[SevenNet-l3i5 (machine-learned potential)] Ta3SbSe10 (Pmm2): formation energy = -0.30 eV per atom
[PBE0] hexagonal ScN (scandium nitride) (P63/mmc): computed band gap = 2.12 eV; vs observed: ScN (Fm-3m): band gap = 0.9 eV